Simulation summary

LaFeSn in P4/nmm; r2SCAN meta-GGA; electric field gradient Vzz at Sn -2.12 ×10²¹ V/m²; EFG asymmetry (Sn) 0.29
C3H7O5P in #14; r²SCAN+rVV10; O 2p orbital occupancy per atom 4.9; occupied O 2p band center relative to the valence band maximum -3.14 eV
FeAlSi in #107; r2SCAN meta-GGA; unscreened plasma frequency 3.17 eV; r.m.s. Fermi speed 4.93 ×10⁵ m/s; resistivity–mean free path product (ρλ) 28.0 ×10⁻¹⁶ Ω m²; minimum plasma frequency 1.47 eV; largest principal plasma frequency 3.74 eV; product of resistivity and electron mean free path along the most favourable axis 20.7 ×10⁻¹⁶ Ω m²
C3H6N6O in P21/c; HSE06 hybrid DFT; calculated E_gap 4.35 eV
Cr6GaAs in #148; r2SCAN meta-GGA; shear modulus 57.0 GPa; E-modulus 141 GPa; lateral contraction ratio ν 0.23; crystal density 6.52 g cm⁻³; bulk modulus of elasticity 88.4 GPa; universal anisotropy index A^U 0.35
TaRuPdPt in #47; r2SCAN meta-GGA; elastic stiffness constant C44 167 GPa; elastic stiffness constant C55 171 GPa; elastic stiffness constant C66 175 GPa
ordered Hf1.5Zr0.5SnC in #156; r2SCAN meta-GGA; formation energy per atom -0.85 eV atom⁻¹
TlCu2TaS4 in #40; r2SCAN meta-GGA; valence-band separation Ev1 − Ev2 0.02 eV
Bi2(SO4)3 in C2/c; r²SCAN shifted to the HSE06 gap + spin-orbit coupling; refractive index n (λ → ∞) 1.79; ε∞ 3.20; real part of the complex refractive index at 589 nm 1.83; birefringence Δn at long wavelengths 0.024; birefringence at 589 nm 0.027; reciprocal dispersive power 30
Cu2Br13 in #2; r²SCAN+rVV10; maximum local spin magnetic moment μ_spin within a sphere 0.28 μ_B
KPbMoF6 in P-31c; HSE06 hybrid DFT; maximum absolute local magnetic moment on Mo (atomic-sphere integration) 1.76 μ_B
CaY2Au2 in #127; r2SCAN meta-GGA; elastic stiffness constant C11 76.1 GPa; elastic stiffness constant C12 71.2 GPa; elastic stiffness constant C13 58.8 GPa; elastic stiffness constant C33 86.4 GPa; elastic stiffness constant C44 22.7 GPa; elastic stiffness constant C66 9.9 GPa
C14H2F10N2 in #14; r²SCAN+rVV10; valence-band separation Ev1 − Ev2 0.00 eV
ZrNb3Mn8 in #8; r2SCAN meta-GGA; maximum local spin magnetic moment μ_spin within a sphere 3.16 μ_B
Ce7Rh3 in P63mc; r2SCAN meta-GGA; Bader volume averaged over Ce sites 26.6 Å3; Bader volume averaged over Rh sites 27.7 Å3
CsYI4 in #15; r²SCAN+rVV10 shifted to the HSE06 gap; refractive index n (λ → ∞) 1.79; ε∞ 3.22; real part of the complex refractive index at 589 nm 1.85; birefringence Δn at long wavelengths 0.018; birefringence at 589 nm 0.023; reciprocal dispersive power 18
BaSrSn in #62; r2SCAN meta-GGA; n-type DOS effective mass 0.28 m₀; effective density of states in the conduction band at 300 K 3.7e+18 cm⁻³; ΔE to next CB 0.59 eV; effective hole mass 0.28 m₀; valence band DOS mass 0.53 m₀; effective density of states in the valence band at 300 K 9.6e+18 cm⁻³
Ca2PtGe2Si in #69; r2SCAN meta-GGA; volume-normalized absorption cross section of a small nanosphere in water (400–700 nm) 12 μm²/μm³; volume-normalized absorption cross section of a small nanosphere in water (700–1350 nm) 8.5 μm²/μm³
Mn2FeZnC in #123; r2SCAN meta-GGA; orbital-resolved DOS at EF for Mn 3d (eV⁻¹ per Mn atom) 0.35; orbital-resolved DOS at EF for Fe 3d (eV⁻¹ per Fe atom) 0.59; orbital-resolved DOS at EF for Zn 3d (eV⁻¹ per Zn atom) 0.008; orbital-resolved DOS at EF for C 2p (eV⁻¹ per C atom) 0.13
MnCo in Pm-3m; r2SCAN meta-GGA; wavelength at the reflectance minimum 700 nm; reflectance at the dip minimum 41 %
GaHf4S8 in #166; r2SCAN meta-GGA; unscreened free-electron (Drude) plasma energy 2.16 eV; lowest bare plasma energy over all polarisations 0.44 eV; lowest bulk plasmon energy 1.03 eV; transparency window width above the plasmon energy 1.27 eV; solar absorptance at zero transmittance 72 %; fraction of daylight transmitted by a 10-nm-thick film 72 %
Mg8InAl2 in Imm2; r2SCAN meta-GGA; Bader volume averaged over Mg sites 9.4 Å3; Bader volume averaged over In sites 54.6 Å3; Bader volume averaged over Al sites 54.5 Å3
C13H19NO4S in P21; r²SCAN+rVV10 shifted to the HSE06 gap; refractive index along the b axis at 589 nm 1.64; n (λ = 589 nm, E at 18° to c) 1.64; n(589 nm) at 26° from the a axis 1.67
Ba2TaMoO6 in Fm-3m; r²SCAN+U; distance to the convex hull 0.0 meV/atom; crystal density 7.71 g cm⁻³; SOC-corrected formation energy -3.106 eV atom⁻¹
La6Cu6O17 in #149; r2SCAN meta-GGA; La 5d orbital occupancy per atom 1.2; lanthanum 5d band centre (filled states only, Fermi level at zero) -2.98 eV; La 4f orbital occupancy per atom 0.2; lanthanum 4f band centre (filled states only, Fermi level at zero) -1.85 eV; Cu 3d orbital occupancy per atom 9.1; copper 3d band centre (filled states only, Fermi level at zero) -3.27 eV
KTl3F6 in #14; r2SCAN meta-GGA; m*h,b 3.2 m₀; hole effective mass mh* at 15° from [100] 5.2 m₀; hole effective mass at 15° from the normal to the ab plane 7.6 m₀
Rb2K3BaBr6 in C2/m; r²SCAN+rVV10; wavelength at the reflectance minimum 720 nm; reflectance at the dip minimum 3 %
BaAu2GeTe2S2 in #5; HSE06 hybrid DFT; calculated lowest direct bandgap 1.29 eV; calculated band gap including spin-orbit coupling 1.26 eV
CsCdTiCl6 in #5; r²SCAN+U+rVV10; Cs 5p orbital occupancy per atom 6.0; occupied Cs 5p band center relative to the valence band maximum -7.39 eV; Cd 4d orbital occupancy per atom 10; occupied Cd 4d band center relative to the valence band maximum -7.81 eV; Ti 3d orbital occupancy per atom 2.4; occupied Ti 3d band center relative to the valence band maximum -2.38 eV
Co8Sn in #139; r2SCAN meta-GGA; shear modulus 84.3 GPa; E-modulus 219 GPa; lateral contraction ratio ν 0.30; crystal density 9.19 g cm⁻³; bulk modulus of elasticity 181 GPa; universal anisotropy index A^U 1.0
Co2Pd in #139; r²SCAN + spin-orbit coupling; mL(Co) with spins along the c direction 0.074 μ_B; mL(Pd) with spins along the c direction 0.024 μ_B; Co orbital moment for magnetization along the a axis 0.070 μ_B; Pd orbital moment for magnetization along the a axis 0.029 μ_B
C26H24N2NiO2S4 in #2; r²SCAN+rVV10; hole effective mass mh* at 2° from [100] 2.9 m₀; hole effective mass at 5° from the b axis 8.5 m₀